Simulation summary

| compound | space group | functional | result | experiment |
|---|---|---|---|---|
| SnO2 | P3221 | DFT (PBEsol) | energy of formation -1.38 eV/atom | SnO2 (tetragonal, P42/mnm): formation enthalpy -580.7 kJ/mol, or -2.006 eV/atom (298 K) |
| InI3 | P21/c | DFT-LDA | volume 38.5 Å³/atom | - |